Calculated properties

crystal & symmetry & method & result \\
\hline
PbPd$_4$Li$_3$ & I4/mmm, no. 139 & DFT (r2SCAN) & electron-phonon resistivity at 300 K 8.8 μΩ cm \\
Bi$_2$Tl$_3$I$_9$ & P$\bar{3}$m1, no. 164 & r2SCAN+rVV10, averaged at 300 K & direction-averaged hole mass 1.64 mₑ \\
AlZnPtLi & F$\bar{4}$3m, no. 216 & DFT-PBEsol & electron-phonon-coupling-weighted log-average phonon energy 14.3 meV; clean-limit London penetration depth 28 nm; intrinsic coherence length ξ$_0$ 10082 nm; electron–phonon coupling constant times mean square phonon energy 193 meV² \\
InN$_2$H$_6$F$_3$ & C2/m, no. 12 & hybrid DFT (HSE06) & computed E$_g$ 6.18 eV \\
TaGaBa$_2$O$_6$ & Fm$\bar{3}$m, no. 225 & DFT (r2SCAN) & high-frequency dielectric constant ε$_∞$ 4.49; lowest optical phonon frequency at Γ 132 cm^-1; highest zone-centre phonon wavenumber with the longitudinal-optical (LO) correction 789 cm^-1; average frequency of the IR-active modes 218 cm^-1 \\
ZrSBr & Pmmn, no. 59 & DFT-PBE & magnetic moment per atom 0.00 μB/atom \\
NbBiO$_4$ & P2$_1$, no. 4 & r2SCAN+D3 & magnetic moment per atom 0.00 μB/atom \\
ordered Sr$_{1.75}$Ca$_{0.25}$SiS$_4$ & P1, no. 1 & hybrid DFT (HSE06) & computed E$_g$ 4.04 eV \\